1. As4OS3 (P1, No. 1): HSE06+D3(BJ) (remark: doubtful: it includes the strain energy of another functional's geometry) mixing enthalpy with respect to C2/m AsS and C2/m AsO 14.60 meV per atom
2. As4SO3 (P1): LDA (remark: doubtful: it includes the strain energy of another functional's geometry) mixing enthalpy with respect to C2/m AsS and C2/m AsO 19.68 meV per atom